According to PBE, a chromium atom occupying a manganese lattice site in MnS₂ (manganese disulfide) (Fd-3m, No. 227) (25% Cr doping) has a DOS near EF (about ±0.4 eV) of 0.443 states/eV per atom, a net magnetic moment of the simulation cell (spin only) of 10.61 Bohr magnetons and a largest on-site spin moment of 2.717 Bohr magnetons. At the GFN1-xTB (tight binding) level, 1T-titanium(IV) sulfide (biaxially strained by +3% in the (0001) plane) (remark: doubtful: it relaxed to a cell whose proportions differ from the given one's by over 8%) shows a DOS near EF (about ±0.4 eV) of 0.606 states/eV per atom. At the rev-vdW-DF2 level, a cobalt atom occupying a vanadium lattice site in VOCl (vanadium(III) oxide chloride) (Pmmn, No. 59) (25% Co doping) shows a DOS near EF (about ±0.4 eV) of 0.645 states/eV per atom, a spin polarization around the Fermi energy of 55.48 %, a net magnetic moment of the simulation cell (spin only) of 7.618 Bohr magnetons and a largest on-site spin moment of 2.348 Bohr magnetons. At the PBE level, Zr₂CSe (R-3m, No. 166) (remark: doubtful) shows a DOS near EF (about ±0.4 eV) of 0.312 states/eV per atom. According to PBE+D3(BJ), a neutral molybdenum-on-tantalum antisite in TaMoSe₄ (P-6m2, No. 187) (biaxial ε∥ = -0.75% on (0001), 24 atoms/cell) (remark: doubtful) has a DOS near EF (about ±0.4 eV) of 0.323 states/eV per atom. According to PBEsol+D3, Cd2TeSe (P4/mmm) (remark: doubtful) has a DOS near EF (about ±0.4 eV) of 0.279 states/eV per atom. According to PBE, the (10-10) face of WN (tungsten mononitride) (P6₃mc, No. 186) (film 5.0 angstroms in thickness) (remark: doubtful) has a DOS near EF (about ±0.4 eV) of 0.766 states/eV per atom. At the PBE level, AgCu2Sn (P21/m) shows a DOS near EF (about ±0.4 eV) of 0.281 states/eV per atom.